1. W (Im-3m), Co migration by the vacancy mechanism, path: the lowest for long-range travel, on W's site, paired with a vacancy of W: DFT-PBEsol (remark: this method missed its lab check) volume of migration, defined as +∂E_m/∂p -0.3 Å3, lowest slope of migration energy vs. tensile biaxial strain in the (110) plane among hop orientations -57 meV/%, dE_m/dε for in-plane biaxial strain, (110) plane (ε > 0 in tension, max. over orientations) 59 meV/%, minimum strain derivative of the migration barrier over orientations, uniaxial stress along [100] (tensile strain positive) -6 meV/%, highest change in migration barrier per unit tensile strain over all orientations, uniaxial stress along [100] 7 meV/%
2. hcp Ru, diffusion of the Zn_Ru-v_Ru complex, path: the lowest for long-range travel: DFT (r2SCAN) (remark: a rival form or path lies close; the same calculation in PBEsol missed its lab check) volume of migration, defined as +∂E_m/∂p 1.9 Å3, strain derivative of the migration barrier for biaxial strain in the (001) plane (tensile positive) -84 meV/%, minimum strain derivative of the migration barrier over orientations, uniaxial stress along [100] (tensile strain positive) -59 meV/%, highest change in migration barrier per unit tensile strain over all orientations, uniaxial stress along [100] 25 meV/%